Computed values

ordered GeSe0.25Te0.75 (Cm), v_{Te}^0 (site 2 of 2), vs. pure elements, 24 atoms/cell; PET-OMat-S (machine-learned potential); defect formation enthalpy ΔH_f: 1.9 eV